Calculated properties

PET-OMat-S (machine-learned potential) run on Ta3W2Mo (Pm), neutral Ta vacancy (V_Ta) (next to 4 Mo, 4 Ta and 6 W), 36-atom host supercell, chemical potentials taken from the elemental phases finished: formation energy = 3.69 eV